{"formula": "sodalite-type zinc monoxide", "xc": "r2SCAN meta-GGA", "formation energy per atom [eV atom⁻¹]": -1.5, "lab value": "ZnO (P63mc): formation enthalpy -348.28 kJ/mol (298.15 K)"}
{"formula": "Ac2AlP3", "sg": "Pnma", "xc": "r2SCAN meta-GGA", "volume [Å³/atom]": 26}
{"formula": "CaRh3Ge2", "sg": "Imma", "case": "V_Ca^{0} defect", "xc": "r2SCAN meta-GGA", "ΔM_tot per vacancy [μ_B]": 0.00}
{"formula": "CuZn2Al3O8", "sg": "R-3m", "xc": "r2SCAN meta-GGA", "density ρ [g/cm^3]": 4.99, "decomposition energy ΔEd (compound minus competing phases) [meV/atom]": -3, "cohesion energy [eV atom⁻¹]": 5.29}
{"formula": "Sc4As3Te", "sg": "Cmmm", "xc": "r2SCAN meta-GGA", "E_surf for the lowest-energy termination of the most easily formed face [J/m^2]": 0.43, "work function Φ for the most stable facet and termination [eV]": 3.59}
{"formula": "Zr4Pd3CuSn4", "sg": "P-43m", "xc": "r2SCAN meta-GGA", "magnetic moment per atom [μ_B/atom]": 0.0}
{"formula": "Mn3Ni2Si", "sg": "Fd-3m", "xc": "r2SCAN meta-GGA", "shear modulus [GPa]": 90, "elastic modulus [GPa]": 221}
{"formula": "Cr18Si5O33(CH3)5(BO3)", "sg": "R3", "case": "(0001) surface plane", "xc": "r2SCAN+U+rVV10", "surface energy γ [J/m^2]": 0.1}
{"formula": "Cd3TeSe2", "sg": "I-4m2", "case": "(116) surface", "xc": "r2SCAN+rVV10", "surface energy γ [J/m^2]": 0.4}
{"formula": "La47Ni15ZnC", "sg": "Cm", "xc": "r2SCAN meta-GGA", "volume [Å³/atom]": 30}
{"formula": "Ti3CuSi3", "sg": "Cmcm", "xc": "r2SCAN meta-GGA", "density ρ [g/cm^3]": 4.81, "decomposition energy ΔEd (compound minus competing phases) [meV/atom]": 16, "cohesion energy [eV atom⁻¹]": 5.25, "density of states at the Fermi level [per eV per atom]": 0.48}
{"formula": "Sc4AlN3(011) slab", "sg": "Pmmn", "xc": "r2SCAN meta-GGA", "workfunction [eV]": 3.2}
{"formula": "Ca4Al2As2Se3", "sg": "R-3m", "xc": "r2SCAN meta-GGA", "magnetic moment per atom [μ_B/atom]": 0.0}
{"formula": "LaBi8Fe7(BO3)16", "sg": "P-1", "xc": "r2SCAN+U", "remark": "the magnetic order is undecided", "maximum local moment m_max [μ_B]": 4.07}
{"formula": "pyrochlore iridate Nd2Ir2O7", "xc": "r2SCAN meta-GGA", "bulk modulus [GPa]": 201}
{"formula": "MgCd2Te3", "sg": "Cmc2_1", "xc": "r2SCAN+rVV10", "formation energy per atom [eV atom⁻¹]": -0.7}